First-principles data

1. Sr2ScCrAsO3 [P4/nmm]: r²SCAN volumetric mass density 4.92 g/cc, E_hull (compound itself excluded from the hull) -6 meV atom⁻¹, cohesive energy (E_coh) 5.40 eV per atom, density of states at the Fermi level 0.23 per eV per atom
2. BBi [P-1]: r2SCAN+rVV10 volumetric mass density 8.34 g/cc, E_hull (compound itself excluded from the hull) 121 meV atom⁻¹, cohesive energy (E_coh) 4.30 eV per atom, density of states at the Fermi level 0.21 per eV per atom
3. Si3BN5 [R-3]: r2SCAN+rVV10 volumetric mass density 3.04 g/cc, E_hull (compound itself excluded from the hull) 39 meV atom⁻¹, cohesive energy (E_coh) 6.29 eV per atom
4. GaZr3N5 [Cm]: r²SCAN volumetric mass density 6.26 g/cc, E_hull (compound itself excluded from the hull) 51 meV atom⁻¹, cohesive energy (E_coh) 6.37 eV per atom, density of states at the Fermi level 0.03 per eV per atom
5. AlPS4 [P-42c]: rev-vdW-DF2 volumetric mass density 2.15 g/cc, E_hull (compound itself excluded from the hull) -4 meV atom⁻¹
6. Mo2CrSi2 [P4/mbm]: r²SCAN volumetric mass density 7.12 g/cc, E_hull (compound itself excluded from the hull) 89 meV atom⁻¹, cohesive energy (E_coh) 5.10 eV per atom, density of states at the Fermi level 0.41 per eV per atom
7. Ti2NiGe2 [Pmc21]: r²SCAN volumetric mass density 6.81 g/cc, E_hull (compound itself excluded from the hull) 65 meV atom⁻¹, cohesive energy (E_coh) 5.01 eV per atom, density of states at the Fermi level 0.22 per eV per atom
8. As2TeSeS [P21/m]: optB86b-vdW volumetric mass density 4.93 g/cc, E_hull (compound itself excluded from the hull) 50 meV atom⁻¹
9. Ta3Ni2Ga [P-1]: r²SCAN volumetric mass density 13.90 g/cc, E_hull (compound itself excluded from the hull) 0 meV atom⁻¹, cohesive energy (E_coh) 6.33 eV per atom, density of states at the Fermi level 0.74 per eV per atom
10. Cu18Zn2O15 [C2]: r2SCAN+rVV10 volumetric mass density 6.07 g/cc, E_hull (compound itself excluded from the hull) 58 meV atom⁻¹, cohesive energy (E_coh) 4.17 eV per atom, density of states at the Fermi level 0.00 per eV per atom
11. BiGeRuO7 [Cmc21]: r2SCAN+rVV10 volumetric mass density 6.22 g/cc, E_hull (compound itself excluded from the hull) 194 meV atom⁻¹, cohesive energy (E_coh) 4.46 eV per atom
12. Pd2O(SO4) [I41/a]: r2SCAN+rVV10 volumetric mass density 5.66 g/cc, E_hull (compound itself excluded from the hull) 23 meV atom⁻¹, cohesive energy (E_coh) 4.23 eV per atom
13. Ta7C [C2/m]: r²SCAN volumetric mass density 15.98 g/cc, E_hull (compound itself excluded from the hull) 74 meV atom⁻¹, cohesive energy (E_coh) 8.11 eV per atom, density of states at the Fermi level 0.85 per eV per atom
14. CoFeSc2GaO7 [P63mc]: r2SCAN+U volumetric mass density 4.73 g/cc, E_hull (compound itself excluded from the hull) 39 meV atom⁻¹
15. TaGaC [I4/mmm]: r²SCAN volumetric mass density 10.30 g/cc, E_hull (compound itself excluded from the hull) 61 meV atom⁻¹, cohesive energy (E_coh) 6.53 eV per atom, density of states at the Fermi level 0.25 per eV per atom
16. SrMo2O7 [P-1]: r²SCAN volumetric mass density 4.60 g/cc, E_hull (compound itself excluded from the hull) 22 meV atom⁻¹, cohesive energy (E_coh) 5.76 eV per atom